r2SCAN+U gives the (10-14) face of FeAlF6 [R-3] (top layer F, then F and FeAlF2) an occupied surface-state energy relative to the VBM of 1.59 eV and a mean in-plane tensile surface stress of -0.2 N/m.

r2SCAN gives the (10-10) face of hexagonal diyttrium dioxide sulfide (top layer a half layer of S, then YO) an occupied surface-state energy relative to the VBM of 0.28 eV and a mean in-plane tensile surface stress of 0.0 N/m.

r2SCAN predicts that the (01-12) face of Ba2CaV2O8 [R-3m] (top layer O, then Ba) has an occupied surface-state energy relative to the VBM of 1.17 eV and a mean in-plane tensile surface stress of 2.0 N/m.

r2SCAN+rVV10 gives the (001) surface of BaLaAuTe3 [Cmcm] (ending in half a plane of BaAuTe over Te) an occupied surface-state energy relative to the VBM of 0.26 eV and a mean in-plane tensile surface stress of -0.1 N/m.

r2SCAN+U gives the (001) face of La3VO5(OH)3 [P21/m] (top layer 2 O, then OH3) an occupied surface-state energy relative to the VBM of 0.13 eV and a mean in-plane tensile surface stress of 1.7 N/m.

r2SCAN predicts that the (110) face of CaZrSiO5 [C2/c] (top layer O, then CaSiO, O and O) has an occupied surface-state energy relative to the VBM of 0.96 eV and a mean in-plane tensile surface stress of -2.2 N/m.

r2SCAN gives the (100) surface of TiP2O7 [Pa-3] (ending in O over P) an occupied surface-state energy relative to the VBM of 1.09 eV and a mean in-plane tensile surface stress of 2.6 N/m.

r2SCAN predicts that the (010) face of Bi4MgO8 [P-1] (top layer a half layer of Bi, then O) has an occupied surface-state energy relative to the VBM of 0.11 eV, an onset of empty surface states below the bulk CB edge of 0.30 eV and a mean in-plane tensile surface stress of 1.0 N/m.

r2SCAN+rVV10 gives the (10-2) face of CaN2F2 [C2/m] (top layer NF, then Ca) an occupied surface-state energy relative to the VBM of 0.46 eV, an onset of empty surface states below the bulk CB edge of 0.25 eV and a mean in-plane tensile surface stress of 0.4 N/m.

r2SCAN predicts that the (001) face of LuNbO4 (lutetium orthoniobate) [P2/c] (top layer O, then O and LuNb) has an occupied surface-state energy relative to the VBM of 0.17 eV and a mean in-plane tensile surface stress of 3.0 N/m.

r2SCAN+rVV10 predicts that the (110) face of La3BiSe6 [Cmc21] (top layer Se, then La) has an occupied surface-state energy relative to the VBM of 0.16 eV and a mean in-plane tensile surface stress of 0.1 N/m.

r2SCAN+U+rVV10 predicts that the (013) face of MnMoTeO6 [P21212] (top layer a half layer of O, then a half layer of Te, O (out of MnO2), a half layer of O, Mo, a half layer of O, a half layer of O, a half layer of O, MnO (out of MnO2), a half layer of Te, MnO2, a half layer of O and Mo) has an occupied surface-state energy relative to the VBM of 0.21 eV, an onset of empty surface states below the bulk CB edge of 0.25 eV and a mean in-plane tensile surface stress of 0.3 N/m.